{"compound": "ZrMoO4", "space_group": "Cmmm, orthorhombic", "method": "PBEsol", "magnetization M [Bohr magnetons per atom]": 0.3}
{"compound": "(110)-oriented BeSnSb2 surface", "space_group": "I-42d, tetragonal", "system": "t_film = 10.7 Å", "method": "HSE06", "theoretical Eg [eV]": 0.4}